Calculated properties

| Compound | Space group | System | Method | net unpaired spin on all hafnium atoms combined [electrons] | net unpaired spin on all lutetium atoms combined [electrons] | net unpaired spin on all oxygen atoms combined [electrons] | net unpaired spin on all tantalum atoms combined [electrons] |
|---|---|---|---|---|---|---|---|
| monoclinic hafnium oxide | P21/c | tantalum-for-hafnium substitution next to a lutetium-for-hafnium substitution, charge +1, spin 1/2, about C1 symmetry | r2SCAN on HSE06 geometries | -0.04 | 0.00 | 1.04 | 0.00 |